- Cs2LiCoF6 (space group P-3m1): PBEsol formation energy -2.47 eV per atom
- Co3IrMo4Rh8 (space group Cm, #8): BEEF-vdW (remark: doubtful: it includes the strain energy of another functional's geometry) formation energy -0.16 eV per atom
- Ge2Mo2Si4W (space group C2/m, #12): PET-MAD-S 1.6 (machine-learned potential) volume 13.9 Å³ per atom
- As2BaNa4 (space group R-3m, #166): r2SCAN mean electron effective mass 0.13 electron masses
- Ta2CrFe (space group P42/mmc): revTPSS density of states within about 0.4 eV of the Fermi level 0.715 states/eV per atom, spin polarisation near the Fermi level 22.26 %, largest spin moment on one atom 0.657 μB
- Al3As8Ga5 (space group R3m, #160): PBEsol calculated smallest direct gap 0.738 eV
- AlCCoFe2 (space group P4/mmm, #123), at 3 GPa: PBEsol density of states within about 0.2 eV of the Fermi level 0.936 states/eV per atom, spin polarisation near the Fermi level -31.07 %, largest spin moment on one atom 0.820 μB, magnetocrystalline anisotropy (positive for an easy axis) -0.026 meV/atom, magnetocrystalline anisotropy per volume (positive for an easy axis) -0.410 MJ/m³, orbital moment of the most magnetic element 0.010 μB
- Co2Mo4NiRu (space group Pmm2, #25): PBEsol lowest optical phonon at the zone centre (negative if imaginary) 38.99 cm⁻¹
- F8InNa5 (space group C2/m, #12): PET-MAD-S 1.6 (machine-learned potential) shear modulus (Hill average) 9.95 GPa, Young's modulus (Hill average) 27.61 GPa, Poisson's ratio (Hill average) 0.388, longitudinal speed of sound in a polycrystal 4.192 km/s, transverse speed of sound in a polycrystal 1.796 km/s, elastic Debye temperature 246.8 K
- Li5PSe (space group P4/mmm, #123): LDA mean electron effective mass 0.48 electron masses
- CuFe2Nb3 (space group P4/mmm, #123): SevenNet-l3i5 (machine-learned potential) (remark: doubtful: it relaxed to a cell whose proportions differ from the given one's by over 8%) lowest optical phonon at the zone centre (negative if imaginary) -34.28 cm⁻¹
- L12 Ni3Sn (space group Pm-3m), -2.4% uniaxial strain along [001]: PET-OMat-S (machine-learned potential) energy relative to the unstrained cell 3.290 meV/atom, uniaxial stress, positive in tension -3.304 GPa